Simulation summary

crystal	space group	functional	result
ScRh6Ge4	P-6m2	DFT-r2SCAN	interband ε2 (0.5 eV) 49; interband ε2 (0.75 eV) 44; interband ε2 (1 eV) 36; interband ε2 (1.25 eV) 37; interband ε2 (1.5 eV) 27; interband ε2 (2 eV) 21
Mg6GaAl	Amm2	DFT-r2SCAN	interband ε2 (0.5 eV) 154; interband ε2 (0.75 eV) 106; interband ε2 (1 eV) 68; interband ε2 (1.25 eV) 61; interband ε2 (1.5 eV) 36; interband ε2 (2 eV) 16
Sc3PtGa2AlGe2	Amm2	DFT-r2SCAN	interband ε2 (3 eV) 18; interband ε2 (5 eV) 9.5
Ni4CuZn5	P4/mmm	DFT-r2SCAN	interband ε2 (0.5 eV) 43; interband ε2 (0.75 eV) 29; interband ε2 (1 eV) 23; interband ε2 (1.25 eV) 20; interband ε2 (1.5 eV) 18; interband ε2 (2 eV) 12
Mg6CuAg	I4/mmm	DFT-r2SCAN	interband ε2 (3 eV) 3.5; interband ε2 (5 eV) 1.2
Cu6GaSn	Pmm2	DFT-r2SCAN	interband ε2 (3 eV) 15; interband ε2 (5 eV) 6.8
WMoCr	I4mm	DFT-r2SCAN	interband ε2 (0.5 eV) 143; interband ε2 (0.75 eV) 88; interband ε2 (1 eV) 47; interband ε2 (1.25 eV) 34; interband ε2 (1.5 eV) 30; interband ε2 (2 eV) 31
KCo2In9	P6/mmm	DFT-r2SCAN	interband ε2 (0.5 eV) 24; interband ε2 (0.75 eV) 28; interband ε2 (1 eV) 43; interband ε2 (1.25 eV) 41; interband ε2 (1.5 eV) 45; interband ε2 (2 eV) 31
Ga4Al3	P6_3/m	DFT-r2SCAN	interband ε2 (0.5 eV) 247; interband ε2 (0.75 eV) 125; interband ε2 (1 eV) 95; interband ε2 (1.25 eV) 77; interband ε2 (1.5 eV) 54; interband ε2 (2 eV) 25
Zr3InS	Cmcm	DFT-r2SCAN	interband ε2 (0.5 eV) 48; interband ε2 (0.75 eV) 36; interband ε2 (1 eV) 28; interband ε2 (1.25 eV) 23; interband ε2 (1.5 eV) 23; interband ε2 (2 eV) 19
ZrIr6Ga5	Cmmm	DFT-r2SCAN	interband ε2 (0.5 eV) 40; interband ε2 (0.75 eV) 31; interband ε2 (1 eV) 31; interband ε2 (1.25 eV) 19; interband ε2 (1.5 eV) 16; interband ε2 (2 eV) 16
Zr2Bi	Cmcm	DFT-r2SCAN	interband ε2 (0.5 eV) 51; interband ε2 (0.75 eV) 37; interband ε2 (1 eV) 30; interband ε2 (1.25 eV) 27; interband ε2 (1.5 eV) 28; interband ε2 (2 eV) 19
NiPd3Al4	P4/mmm	DFT-r2SCAN	interband ε2 (0.5 eV) 27; interband ε2 (0.75 eV) 6.8; interband ε2 (1 eV) 3.2; interband ε2 (1.25 eV) 2.0; interband ε2 (1.5 eV) 1.5; interband ε2 (2 eV) 3.2
La3Rh2Ir7	R-3m	DFT-r2SCAN	interband ε2 (3 eV) 18; interband ε2 (5 eV) 8.9
Sc2Ni4Zn5	Fmmm	DFT-r2SCAN	interband ε2 (3 eV) 19; interband ε2 (5 eV) 4.8
AgGa5Sn	P4/mmm	DFT-r2SCAN	interband ε2 (3 eV) 7.8; interband ε2 (5 eV) 2.7
LiCuZn6	Pmm2	DFT-r2SCAN	interband ε2 (3 eV) 16; interband ε2 (5 eV) 3.7
GaSnSe3	Cmc21	r2SCAN+rVV10	interband ε2 (3 eV) 6.9; interband ε2 (5 eV) 13
K4Pa3SnO12	Im-3m	DFT-r2SCAN	interband ε2 (3 eV) 0.02; interband ε2 (5 eV) 3.1
Bi3Se2S2	C2/m	r2SCAN+rVV10	interband ε2 (3 eV) 19; interband ε2 (5 eV) 8.3
Ca7Sb3O2	I4/mmm	DFT-r2SCAN	interband ε2 (3 eV) 8.0; interband ε2 (5 eV) 9.2
Sr3Pd2Bi4	C2/m	r2SCAN+rVV10	interband ε2 (3 eV) 11; interband ε2 (5 eV) 6.7
Ba2RhIr3Sn4	P-4m2	DFT-r2SCAN	interband ε2 (3 eV) 8.4; interband ε2 (5 eV) 6.6
ScVB4	P6/mmm	DFT-r2SCAN	interband ε2 (0.5 eV) 42; interband ε2 (0.75 eV) 42; interband ε2 (1 eV) 36; interband ε2 (1.25 eV) 30; interband ε2 (1.5 eV) 27; interband ε2 (2 eV) 24
Zn3Al7	C2/m	DFT-r2SCAN	interband ε2 (0.5 eV) 104; interband ε2 (0.75 eV) 47; interband ε2 (1 eV) 21; interband ε2 (1.25 eV) 12; interband ε2 (1.5 eV) 13; interband ε2 (2 eV) 40
TiMnPt2	P4/mmm	DFT-r2SCAN	interband ε2 (3 eV) 18; interband ε2 (5 eV) 8.9
Zr2GeSb	R-3m	DFT-r2SCAN	interband ε2 (0.5 eV) 9.9; interband ε2 (0.75 eV) 10; interband ε2 (1 eV) 12; interband ε2 (1.25 eV) 13; interband ε2 (1.5 eV) 18; interband ε2 (2 eV) 22
Y2Ni3RhAs4	P-4m2	DFT-r2SCAN	interband ε2 (0.5 eV) 48; interband ε2 (0.75 eV) 58; interband ε2 (1 eV) 33; interband ε2 (1.25 eV) 26; interband ε2 (1.5 eV) 19; interband ε2 (2 eV) 18
Y6CuSe5	C2/m	DFT-r2SCAN	interband ε2 (3 eV) 3.6; interband ε2 (5 eV) 6.4
Ra2ScReO6	Fm-3m	DFT-r2SCAN	interband ε2 (0.5 eV) 0.73; interband ε2 (0.75 eV) 0.07; interband ε2 (1 eV) 0.25; interband ε2 (1.25 eV) 10; interband ε2 (1.5 eV) 3.5; interband ε2 (2 eV) 0.03
Ca3Y5S8	R-3m	DFT-r2SCAN	interband ε2 (0.5 eV) 30; interband ε2 (0.75 eV) 15; interband ε2 (1 eV) 6.5; interband ε2 (1.25 eV) 2.7; interband ε2 (1.5 eV) 1.4; interband ε2 (2 eV) 1.0
Ca2Co2Ir3B4	Fmmm	DFT-r2SCAN	interband ε2 (3 eV) 12; interband ε2 (5 eV) 6.8